First-principles data

Calculations on Sn substituting for Sb in a sheet of BiSbSeTe2 (1 in 7) with LDA yield a net spin magnetisation per cell of 0.978 μB and a largest on-site spin moment of 0.136 μB. With r2SCAN, we obtain for a (001)-oriented tetragonal Li2AuSn2 surface (I41/amd, No. 141) (9.8 Å film) a work function φ of 3.96 eV. Calculations on tetragonal Nb2VAu (P4/mmm, No. 123) with HSE06 yield a heat of formation of -0.07 eV/atom. With r2SCAN+rVV10, we obtain for neutral C_i in tetragonal Ti2AlSn (P4/mmm, No. 123) (32-atom cell, from the pure elements) an E_f of -0.61 eV. Calculations on W substituting for Nb in HfNb2C2 (C2/m) (1 in 14) with OFR2 yield a mean density of states in a window of roughly ±0.4 eV centred on EF of 0.317 states/eV per atom. Calculations on the (110) surface of zircon-type ScVO4 (I41/amd) (7.2 Å film) with HISS yield an E_vac − E_CBM of 4.67 eV. With v2-sregTM, we obtain for Ca2Zn3Ga4Al (P-4m2) (remark: doubtful) a mean density of states in a window of roughly ±0.4 eV centred on EF of 0.286 states/eV per atom. With r2SCAN+SOC, we obtain for the (110) surface of Fr2TlRhF6 (Fm-3m) (13.1 Å film) an ionization potential (IP) of 4.98 eV. With r2SCAN, we obtain for Rh substituting for Fe in CoFe (Pm-3m) (1 in 16) (remark: doubtful: it includes the strain energy of another functional's geometry) a substitutional energy of 0.66 eV. With PET-OMat-S (machine-learned potential), we obtain for rhombohedral Sc4PdNi2Zn (R-3m, No. 166) a lowest optical-branch frequency at the BZ center (negative for an imaginary mode) of 72.34 cm⁻¹. Calculations on a (11-20)-oriented rhombohedral MgHfAs2 surface (R-3m, No. 166) (9.5 Å film) with MS1 yield a work function φ of 4.39 eV. Calculations on neutral Sn_Cu (site 1 of 4) in monoclinic PdAgCu4Sn2 (Pm, No. 6) (32-atom cell, from the pure elements) with PBEsol yield an E_f of 0.65 eV. With r2SCAN+SOC, we obtain for tetragonal La4Au6CuAgAl8 (I-42m, No. 121) a mean density of states in a window of roughly ±0.4 eV centred on EF of 0.484 states/eV per atom and an energy of mixing ΔE_mix (reference states: La2Au3AgAl4 and La2Au3CuAl4, both in space group P-4m2) of -3.335 meV per atom. Calculations on a film with its surfaces parallel to the (101) planes of RhAuIn4 (about 7 Å thick ({111} on the underlying cubic axes), with Al for the outermost In) with HSE06 yield a work function φ of 4.00 eV. With MACE-MPA-0 (machine-learned potential), we obtain for Y_Ti in tetragonal strontium titanate (I4/mcm, No. 140) (1 in 8) a substitutional energy of 1.94 eV. With PET-OMAD-S (machine-learned potential), we obtain for neutral Cu_Rh in monoclinic Rh2CuAl8 (C2/m, No. 12) (33-atom cell, from the pure elements) an E_f of 2.20 eV.